Calculated properties

titanium substituted for silicon at the (011) twin boundary in MnP-structured NiSi, substituting for Si 2.0 Å from the boundary plane, one solute atom per 0.66 nm² / r²SCAN (remark: not checked against measurements) / E_seg vs. substitutional solute in bulk NiSi (E_seg < 0: segregation favored): 0.25 eV